With r2SCAN meta-GGA, we obtain for Ce2ThB6C3 (space group R-3m) a formation energy from the elements of -0.61 eV/atom.